Simulation summary

Compound	Symmetry	Functional	Result
ordered SrSe0.25S0.75	Pm-3m	DFT-PBEsol	cell volume per atom 27.5 Å³ per atom
Mg2Cu6C	Fm-3m	DFT-PBEsol	longitudinal sound velocity v_l (polycrystalline) 5.082 km s⁻¹; transverse elastic wave velocity in the polycrystal 2.275 km s⁻¹; Debye temperature Θ_D from the average sound velocity 332.2 K